{"formula": "BaMg2Cu2", "sg": "I4/mmm", "xc": "DFT (PBEsol)", "remark": "without LO-TO splitting", "highest-frequency Γ mode without LO–TO splitting [cm^-1]": 249}
{"formula": "LiCo2Si", "sg": "Fm-3m", "case": "same cell size and shape as LiRh2Si", "xc": "HISS", "remark": "doubtful; without LO-TO splitting", "highest-frequency Γ mode without LO–TO splitting [cm^-1]": 492}
{"formula": "Rb2SeCl4IBr", "sg": "I4mm", "case": "+1.5% shear strain between [100] and [001]", "xc": "r2SCAN meta-GGA", "remark": "without LO-TO splitting", "highest-frequency Γ mode without LO–TO splitting [cm^-1]": 265}
{"formula": "Al6WO12", "sg": "R-3", "case": "at 2 GPa", "xc": "DFT (PBEsol)", "remark": "without LO-TO splitting", "highest-frequency Γ mode without LO–TO splitting [cm^-1]": 887}
{"formula": "TiNbMo2", "sg": "Pm", "xc": "DFT (PBEsol)", "remark": "without LO-TO splitting", "highest-frequency Γ mode without LO–TO splitting [cm^-1]": 254}
{"formula": "Ti2Si3C5", "sg": "Imm2", "xc": "r2SCAN meta-GGA", "remark": "without LO-TO splitting", "highest-frequency Γ mode without LO–TO splitting [cm^-1]": 826}
{"formula": "HgSb2Se2Cl2", "sg": "C2/m", "xc": "DFT (PBEsol)", "remark": "without LO-TO splitting", "highest-frequency Γ mode without LO–TO splitting [cm^-1]": 201}
{"formula": "Sn5STe4", "sg": "C2/m", "xc": "DFT (PBEsol)", "remark": "without LO-TO splitting", "highest-frequency Γ mode without LO–TO splitting [cm^-1]": 153}
{"formula": "Sr2ZnTe2F2", "sg": "P-4m2", "xc": "WC", "remark": "without LO-TO splitting", "highest-frequency Γ mode without LO–TO splitting [cm^-1]": 273}
{"formula": "Cs4TlBr5", "sg": "I4", "xc": "DFT (PBEsol)", "remark": "without LO-TO splitting", "highest-frequency Γ mode without LO–TO splitting [cm^-1]": 86}
{"formula": "V3Mo5", "sg": "P4/mmm", "case": "P = 8 GPa", "xc": "DFT (PBEsol)", "remark": "without LO-TO splitting", "highest-frequency Γ mode without LO–TO splitting [cm^-1]": 323}
{"formula": "Sr2SbCl", "sg": "R-3m", "xc": "AM05", "remark": "without LO-TO splitting", "highest-frequency Γ mode without LO–TO splitting [cm^-1]": 143}
{"formula": "Nb (columbium)", "sg": "Fddd", "case": "P = 6 GPa", "xc": "r2SCAN meta-GGA", "remark": "without LO-TO splitting", "highest-frequency Γ mode without LO–TO splitting [cm^-1]": 243}
{"formula": "TiRhNi2", "sg": "I4/mmm", "case": "at 4.5 GPa", "xc": "DFT (PBEsol)", "remark": "without LO-TO splitting", "highest-frequency Γ mode without LO–TO splitting [cm^-1]": 272}
{"formula": "TaBTe", "sg": "R-3m", "xc": "rVV10", "remark": "without LO-TO splitting", "highest-frequency Γ mode without LO–TO splitting [cm^-1]": 556}
{"formula": "NbSbP2O10", "sg": "P4mm", "case": "+0.8% biaxial strain parallel to (001)", "xc": "r2SCAN meta-GGA", "remark": "without LO-TO splitting", "highest-frequency Γ mode without LO–TO splitting [cm^-1]": 1152}
{"formula": "In3GaAl2As6", "sg": "P3m1", "xc": "r2SCAN meta-GGA", "remark": "without LO-TO splitting", "highest-frequency Γ mode without LO–TO splitting [cm^-1]": 368}
{"formula": "Sr2AsI", "sg": "R-3m", "xc": "r2SCAN meta-GGA", "remark": "without LO-TO splitting", "highest-frequency Γ mode without LO–TO splitting [cm^-1]": 153}
{"formula": "CrCu5", "sg": "Cmmm", "case": "same cell size and shape as CrRh5", "xc": "r2SCAN meta-GGA", "remark": "without LO-TO splitting", "highest-frequency Γ mode without LO–TO splitting [cm^-1]": 211}
{"formula": "Cd5Sn3Se8", "sg": "R-3m", "case": "-3% biaxial strain in the (0001) plane", "xc": "DFT (PBEsol)", "remark": "without LO-TO splitting", "highest-frequency Γ mode without LO–TO splitting [cm^-1]": 161}
{"formula": "Zn2CdHgS3Se", "sg": "Pm", "xc": "PET-OMAD-S (machine-learned potential)", "remark": "without LO-TO splitting", "highest-frequency Γ mode without LO–TO splitting [cm^-1]": 312}
{"formula": "hexagonal zirconium(II) oxide", "case": "+0.8% [1-100] uniaxial strain", "xc": "HSE06 hybrid DFT", "remark": "without LO-TO splitting", "highest-frequency Γ mode without LO–TO splitting [cm^-1]": 530}
{"formula": "Cs2TiSe3", "sg": "Cmcm", "case": "on the lattice of Cs2ZrSe3", "xc": "r2SCAN meta-GGA", "remark": "without LO-TO splitting", "highest-frequency Γ mode without LO–TO splitting [cm^-1]": 352}
{"formula": "Cu2HgGeS2Se2", "sg": "C2", "xc": "PET-OMat-S+D3(BJ) (machine-learned potential)", "remark": "without LO-TO splitting", "highest-frequency Γ mode without LO–TO splitting [cm^-1]": 353}
{"formula": "In3AlP2", "sg": "Ibam", "case": "same cell size and shape as Na3AlP2", "xc": "PET-OMAD-S (machine-learned potential)", "remark": "without LO-TO splitting", "highest-frequency Γ mode without LO–TO splitting [cm^-1]": 392}
{"formula": "Ba3AsCl3", "sg": "Pm-3m", "xc": "r2SCAN meta-GGA", "remark": "without LO-TO splitting", "highest-frequency Γ mode without LO–TO splitting [cm^-1]": 137}
{"formula": "MgPd5", "sg": "Cmmm", "case": "+1.2% biaxial strain parallel to (001)", "xc": "HSE06 hybrid DFT", "remark": "without LO-TO splitting", "highest-frequency Γ mode without LO–TO splitting [cm^-1]": 252}
{"formula": "Na2TlPSe4", "sg": "I-42m", "case": "P = 6 GPa", "xc": "HSE12s", "remark": "without LO-TO splitting", "highest-frequency Γ mode without LO–TO splitting [cm^-1]": 463}
{"formula": "GaAl3AsBi3", "sg": "P3m1", "xc": "MACE-MPA-0 (machine-learned potential)", "remark": "without LO-TO splitting", "highest-frequency Γ mode without LO–TO splitting [cm^-1]": 304}
{"formula": "Sc3Ni2Hg", "sg": "P4/mmm", "xc": "SevenNet-l3i5 (machine-learned potential)", "remark": "without LO-TO splitting", "highest-frequency Γ mode without LO–TO splitting [cm^-1]": 253}
{"formula": "SrO3", "sg": "Aea2", "case": "+3% shear strain between [100] and [010]", "xc": "r2SCAN meta-GGA", "remark": "without LO-TO splitting", "highest-frequency Γ mode without LO–TO splitting [cm^-1]": 918}
{"formula": "In2Al2PAs3", "sg": "P-4m2", "case": "+1% biaxial strain parallel to (110)", "xc": "rev-vdW-DF2", "remark": "without LO-TO splitting", "highest-frequency Γ mode without LO–TO splitting [cm^-1]": 361}